PBEsol run on In2Ga2STe5 (Cm), +1.5% biaxial strain in the (100) plane finished: volume = 32.0 Å³ per atom
r2SCAN run on InAlP2 (P-4m2) finished: volume = 22.9 Å³ per atom
rVV10 run on C6H4Br2O2S (Pc) (remark: doubtful) finished: mean electron mass = 0.93 electron masses
LAK run on Cs2AgBr7 (I4/mmm) finished: energy of formation = -1.13 eV per atom